Calculated properties

At the SevenNet-0 (machine-learned potential) level, MnFe2Co3Ni4 (Pmm2) shows a volume of 10.8 Å³/atom.